{"formula": "RbCdInCl6", "sg": "P312", "case": "(11-20) surface, 10.0 Å film", "xc": "HISS", "VBM depth below vacuum [eV]": 8.88}
{"formula": "GaIn3As4 (11-20) surface", "sg": "P3m1, no. 156", "case": "8.4 Å film", "xc": "rev-vdW-DF2", "VBM depth below vacuum [eV]": 5.22}
{"formula": "AlTaN2 (11-20) surface", "sg": "P3m1, no. 156", "case": "9.3 Å film", "xc": "r²SCAN", "VBM depth below vacuum [eV]": 3.40}
{"formula": "In2SeS (110) surface", "sg": "Pmn21, no. 31", "case": "7.6 Å film", "xc": "PBEsol+D3(BJ)", "VBM depth below vacuum [eV]": 5.63}